Computed values

With r2SCAN, we obtain for cesium yttrium arsenide (Cs₃YAs₂) in Ibam, No. 72 a mass per unit volume of 4.03 g/cm^3, an E_compound − E_competing phases of -1 meV/atom and a cohesive energy Ec of 2.87 eV/atom.
Calculations on GaAlP2 in P-4m2 with HSE06 with spin-orbit coupling where it matters, at 300 K yield a HSE06 density-of-states hole mass mdh of 0.96 m₀.
With r2SCAN, we obtain for the (1-20) surface of CoAlGeO5 in P-1 (no spin) an E_surf of 1.74 J m-2.
With r2SCAN+rVV10, from the elastic constants, we obtain for B₃AsO₆ in P2₁2₁2₁, No. 19 a polycrystalline longitudinal sound velocity of 3.83 km s⁻¹, a polycrystalline shear wave velocity vs of 2.50 km s⁻¹ and a ΘD (elastic) of 333 K.